DFT results

Crystal  Case  Theory  Remark  Result
F as an interstitial at the interface of C49-TiSi2(010) on Si0.5Ge0.5(001)  1.62×10¹⁴ per cm²  HSE  another sort of site lies lower; an idealized interface; the same calculation in r2SCAN failed its lab check  energy relative to the main interface site (as an interstitial, in the interior of Si0.5Ge0.5) 1.82 eV; energy relative to the main interface site (as an interstitial, in the interface) 0.00 eV; energy relative to the main interface site (in place of Si, in the first atomic layer of C49-TiSi2) -0.25 eV; energy relative to the main interface site (as an interstitial, in the interior of C49-TiSi2) 3.62 eV
CoSi2(001) contact to Si(001) with a seven-fold interface and tin substituted for silicon there  1.69×10¹⁴/cm²  r²SCAN  the contact is strongly strained; a lone dopant may differ; an idealized interface; this method failed its lab check  segregation energy (from the interior of Si) -0.11 eV; segregation energy (from the interior of CoSi2) -0.99 eV; partition energy (inside CoSi2 less inside Si) 0.88 eV
KTa0.25Nb0.75O3/BiInO3 on BiInO3(001)  -  a dielectric-dependent hybrid + SOC  -  hole barrier from the first layer into the second -0.337 eV; computed first layer's gap 2.824 eV; computed second layer's gap 3.432 eV
GaN channel with an a-La0.7Lu0.3O1.09N0.27 dielectric  -  r²SCAN  a learned potential made the glass  insulator density 6.751 g/cm³; insulator's optical permittivity 4.531